{"formula": "zinc-blende aluminum monophosphide", "case": "copper dopant on an aluminum site, charge -2", "xc": "HSE06", "on-site force constant of Cu (in any direction) [eV/Å²]": 5.4}